Formula & Space group & Case & Theory & Remark & Result \\
\hline
a-InGaZnO$_4$ (cooling rate 270 K/ps) & - & In atom (bonded to 5 O; to 6 O without the defect; 2.59 Å from the defect) at an O vacancy holding two H (charge +2; as one H on metal and a hydroxyl; the missing O was bonded to 2 In and 2 Ga; nearest metals Ga at 1.8 Å, In at 2.0 Å, Ga at 2.4 Å, In at 2.6 Å and In at 3.7 Å) & r2SCAN meta-GGA & such values missed their lab check, which had only other elements; a learned potential made the glass & C_Q (e²qQ/h) of ¹¹⁵In -140 MHz; η (EFG) 0.11 \\
CsCl-type RhAl(110) under a thin melt-quenched SiO2 layer deposited with about 4 extra O atoms per nm² & - & layer with 43 atoms nm⁻², mean of 2 structures, cell cross-section 100 Å² & LAK + Boltzmann transport & the same calculation in r2SCAN missed its lab check on pure metals; a learned potential made the layer; a wider cell would probably scatter more & diffuse scattering fraction 1 - p (0 for specular scattering) 0.293; current-direction-averaged slope of film resistivity versus inverse thickness per surface, thick-film limit 8.57 μΩ cm nm; Δρ·d per surface, thick-film limit, I ∥ [001] 9.42 μΩ cm nm; Δρ·d per surface, thick-film limit, I ∥ [1$\bar{1}$0] 7.88 μΩ cm nm \\
dissociation step *Al(C$_2$H$_5$)$_3$Cl → *Al(C$_2$H$_5$)$_2$Cl + *C$_2$H$_5$ on the Al-terminated (001) facet of theta-phase CuAl$_2$ & - & - & harmonic transition-state theory on r2SCAN+rVV10//rev-vdW-DF2 & the same calculation in rev-vdW-DF2 missed its lab check on barriers & log10 k$_{fwd}$ (s⁻¹) at 200 °C 7.9; log10 k$_{fwd}$ (s⁻¹) at 300 °C 8.7; log10 k$_{fwd}$ (s⁻¹) at 400 °C 9.2; base-10 logarithm of the per-site reverse rate constant in s⁻¹ at 300 °C and unit coverages 3.5 \\
the gas-phase dissociative electron attachment e⁻ + InCl2(dmae) → InCl2⁻ + dmae & - & dmae: 2-dimethylaminoethoxo & PBE0-D3(BJ)//ωB97X-D3(BJ) & not checked against measurements & thermochemical reaction threshold ΔE(0 K) 0.49 eV \\
TaCoB2 & Pnma & r2SCAN structure, axes b < a < c & HSE06 + Boltzmann transport with a constant mean free path & the same calculation in r2SCAN missed its lab check; a component's sign depends on the scattering that is assumed & 295 K ordinary Hall coeff. (low field, B along a, − for electrons, + for holes) 18.2 ×10⁻¹⁰ m³/C; ordinary Hall coefficient R$_0$ at 295 K in a weak field parallel to b (negative for electron-like carriers) 8.38 ×10⁻¹⁰ m³/C; low-field ordinary R$_H$ (295 K, H ∥ c) 3.93 ×10⁻¹⁰ m³/C; orientationally averaged weak-field ordinary Hall coefficient at 295 K 10.2 ×10⁻¹⁰ m³/C \\
aqueous H$_2$O$_2$ oxidation of the Si–H bond in the SiGe model cluster Si(GeH$_3$)F$_2$–H & - & 1 M etchant, +3 explicit H2O, multi-step oxidation & B3LYP-D4/C-PCM & this method missed its lab check & ΔG(lower → upper point) at T = 25 °C using the barrier-determining pair from ωB97M-V 73.9 kJ/mol \\
amorphous Si$_3$N$_4$ surface carrying 4.3 × 10¹⁴ NH$_2$/cm² and 4.3 × 10¹⁴ NH/cm² & - & band of the wag of NH2 bonded to Si (one mode per cell), cell area 1.2 nm² & rev-vdW-DF2 & such values missed their lab check in r2SCAN+rVV10; one small patch, and a learned potential made the glass; less sure, as it couples to atoms that were held & harmonic wavenumber 664 cm⁻¹ \\
polar orthorhombic (Pca21) HfO2 with Ce on 6.25% of the cation sites, with the dopants filling adjacent cation planes in turn, normal to the polar phase's c axis & - & stress-free, Hf30Ce2O64 cell, single domain, axis 1 the long one and 3 along the polarization as counted from fluorite & DFT (PBEsol) & not checked against measurements & piezoelectric coefficient e$_{33}$ -1.45 C/m2; piezoelectric coefficient e$_{31}$ -1.53 C/m2; piezoelectric coefficient e$_{32}$ -1.46 C/m2; piezoelectric coefficient e$_{15}$ -0.19 C/m2; piezoelectric coefficient e$_{24}$ 0.68 C/m2 \\